Calculated properties

- gold dialuminide (Fm-3m, no. 225), osmium atom occupying an aluminum lattice site (OsAl): r²SCAN Bader charge of Os -0.47 e, magnetic moment of Os 0 μB, relaxation volume -1.0 Å³, shortest Os-Au distance 2.65 Å, shortest Os-Al distance 2.94 Å
- niobium disilicide (P6222, no. 180), osmium diffusion via vacancies, Nb-site substitutional–vacancy pair, vacancy also on the Nb site: r²SCAN Bader charge of Os (at the transition state) -1.08 e, magnetic moment of Os (at the transition state) 0 μB, relaxation volume (at the transition state) -2.4 Å³, shortest Os-Si distance (at the transition state) 2.54 Å, shortest Os-Nb distance (at the transition state) 3.15 Å